{"formula": "hexagonal Mn₄SbTe₃", "sg": "P6₃/mmc, #194", "xc": "DFT (r2SCAN)", "net magnetic moment [μB per atom]": 0.0}